{"formula": "Ge(110) surface with each topmost Ge atom bonded to one H atom", "case": "etch step (*Ge)(*GeH)2Ge(OH) + HF(g) → (*GeH)2GeF(OH) + *GeH (HF breaking the Ge-Ge back bond), 1.36 nm² cell", "xc": "HSE06-D3(BJ)//r2SCAN+rVV10", "remark": "not checked against measurements", "ΔE_ads prior to reaction (< 0 when bound) [eV]": -0.53, "product energy relative to the separated reactants [eV]": 0.15}
{"formula": "dried amorphous SiO2, with strained, exposed Si and 1.4 free OH per nm²", "case": "reaction O-H* + Si2Cl6 → O-Si(SiCl3)Cl2* + HCl (first ligand exchange; SiCl3 = trichlorosilyl), 1.45 nm² cell", "xc": "HSE06-D3(BJ)//r2SCAN+rVV10", "remark": "not checked against measurements; may bind too strongly, as part of the slab is held; one patch of a glass that a learned potential made", "ΔE_ads of the pre-reaction complex (negative when bound) [eV]": -0.96}
{"formula": "β-Si₃N₄(0001) slab covered with 6.0 F/nm² and 6.0 NH/nm²", "case": "etch step (*N)2(*NH)SiF + FNO(g) → (*N)2SiF2 + *NH(NO) (FNO breaking the Si-N back bond (to *NH)), 1.50 nm² cell", "xc": "HSE06-D3(BJ)//r2SCAN+rVV10", "remark": "not checked against measurements", "ΔE_ads prior to reaction (< 0 when bound) [eV]": -0.25, "product energy relative to the separated reactants [eV]": 0.76}
{"formula": "Si(100)-(2×1):I with one I per dimer atom", "case": "etch step (*Si)2(*SiI)SiI + H2O(g) → (*Si)2SiI(OH) + *SiHI (H2O breaking the Si-Si dimer bond), 1.18 nm² cell", "xc": "HSE06-D3(BJ)//r2SCAN+rVV10", "remark": "not checked against measurements; includes the strain of a crowded layer", "ΔE_ads prior to reaction (< 0 when bound) [eV]": -0.19, "product energy relative to the separated reactants [eV]": 0.71}
{"formula": "diamond(100)-(2×1):F, one F on each dimer atom", "case": "etch step (*C)2(*CF)CF + F(g) → (*C)2CF2 + *CF• (F• breaking the C-C dimer bond), 1.01 nm² cell", "xc": "rev-vdW-DF2//r2SCAN+rVV10", "remark": "not checked against measurements", "ΔE_ads before reaction (negative if bound) [eV]": -0.16, "reaction energy relative to the separated reactants [eV]": 1.17}
{"formula": "amorphous Al₂O₃ surface bearing 7.2 OH groups per nm²", "case": "reaction O-H* + WF6 → O-WF5* + HF (first ligand exchange), 1.11 nm² cell", "xc": "ωB97M-V//r2SCAN+rVV10", "remark": "not checked against measurements; one patch of a glass that a learned potential made; other bonds change too", "adsorption energy of the reactant before it reacts (negative values mean binding) [eV]": -1.42, "reaction energy ΔE, separated reactants → separated products [eV]": -0.93, "energy of the adsorbed products relative to the separated reactants, before desorption [eV]": -1.46, "desorption energy E_des (gaseous product) [eV]": 0.53}
{"formula": "bare GaAs(111)B-(2×2)", "case": "reaction HCl(g) → Cl* + H* (dissociative adsorption) at two atoms of one trimer (bare As and bare As), 1.66 nm² cell", "xc": "rev-vdW-DF2//r2SCAN+rVV10", "remark": "not checked against measurements", "adsorption energy of the reactant before it reacts (negative values mean binding) [eV]": -0.31, "reaction energy from separated reactants to product [eV]": 0.94, "reaction energy ΔE, separated reactants → product, at the most favorable site found [eV]": 0.94}